When eta-Ni3Ti is calculated with LDA (remark: doubtful: it includes the strain energy of another functional's geometry), the E_form is -0.5 eV atom⁻¹. In experiments on it, the formation enthalpy is -140 kJ/mol (D024).